With DFT-r2SCAN, we obtain for Zr$_3$Os (100) (I$\bar{4}$2m, no. 121) a γ$_{surf}$ of 1.8 J m-2. With r2SCAN+rVV10, we obtain for Pr6MoO12 (R-3) a ΔE$_f$ of -3.4 eV atom⁻¹. Calculations on MgHg$_2$Te$_3$ (Imm2, no. 44) with DFT-r2SCAN yield a magnetization M of 0.0 μ_B/atom. With HSEsol, we obtain for CuAu-ordered InAlAs$_2$ (P$\bar{4}$m2, no. 115) a calculated E$_g$ of 1.5 eV. With r2SCAN+D4, we obtain for Sb$_2$Te$_3$ (C2/m, no. 12) a calculated Kane energy E$_P$ of the lowest direct interband transition of 1.54 eV. With r2SCAN+rVV10, we obtain for SrPd2Sn4 (Cmcm) a mass density of 7.91 g/cm³, a formation energy ΔE$_{cp}$ relative to the most competing phases of 19 meV atom⁻¹, a cohesive energy of 4.10 eV atom⁻¹ and a density of states at the Fermi level of 0.36 per eV per atom. Calculations on Pd2AsTe (P21/c) with DFT-r2SCAN yield a shear modulus of 26 GPa and an E of 72 GPa. With r2SCAN+DMFT at 600 K with no U on the anions and a fixed double counting, paramagnetic, from the conductivity under 0.5 eV, we obtain for NaFe$_4$As$_{12}$ (Im$\bar{3}$, no. 204) a DMFT plasma frequency from the optical conductivity below 0.5 eV of 2.77 eV. Calculations on cubic antiperovskite Ca3AuN with DFT-r2SCAN yield a mean interband contribution to Im ε between 800 and 2500 nm of 13.4, an average 700–1350 nm optical absorption per particle volume for a small spherical nanoparticle in water of 25.28 μm² per μm³ and an average 400–700 nm optical absorption per particle volume for a small spherical nanoparticle in water of 18.8 μm² per μm³. Calculations on SrCaGe (Pnma, no. 62) with DFT-HSE06 yield a magnetization M of 0.0 μ_B/atom. With DFT-r2SCAN, we obtain for Ti$_4$MoCo$_3$ (P4/mmm, no. 123) a magnetization M of 0.2 μ_B/atom. Calculations on LaScTeO$_6$ (P$\bar{3}$1c, no. 163) with DFT-r2SCAN yield a max. principal κ$_L$ (300 K, BTE, r2SCAN) of 6.14 W/(m·K).